DFT results

## In5GaP2Bi4 (C2)
PET-OMat-S (machine-learned potential) results
lowest optical phonon at the zone centre (negative if imaginary): 24.82 cm⁻¹